Calculated properties

rev-vdW-DF2 gives NbPt3S8 (space group P-3m1) (+2.4% (0001) biaxial strain) a V/N of 19.0 A^3/atom.
hybrid DFT (HSE06) gives Ta5W4Ru (space group P4/mmm) a theoretical E_gap of 0.00 eV.
DFT (r2SCAN) predicts that Cd2Pb3Sn3S8 (space group Pmm2) (+1.5% [100] uniaxial strain, lateral dimensions fixed) has a mean nearest-neighbour distance of 2.818 Å, a shortest center-to-vertex distance in the Sn coordination polyhedron of 2.778 Å and a maximum first-shell bond length around tin of 3.227 Å.
hybrid DFT (HSE06) gives Ru4Pd5 (space group I4/mmm) a ΔE_f of 0.16 eV/atom.